Calculated properties

| formula | symmetry | case | theory | remark | surface energy σ [J/m^2] |
|---|---|---|---|---|---|
| Y4SeS2 | R-3m, No. 166 | (10-11)-oriented surface, 6.6 Å film | PET-OMat-S (machine-learned potential) | - | 0.93 |
| LaPdHg | P-62m, No. 189 | (10-10)-oriented surface, 6.7 Å film | r2SCAN meta-GGA | - | 1.12 |
| Ag3InSn2 | Cmcm, No. 63 | (010)-oriented surface, 8.5 Å film | r2SCAN meta-GGA | - | 0.74 |
| Hf2RuAl3 | P63/mmc | (10-10) surface, 4.5 Å film | vdW-DF-cx | doubtful: it includes the strain energy of another functional's geometry | 2.11 |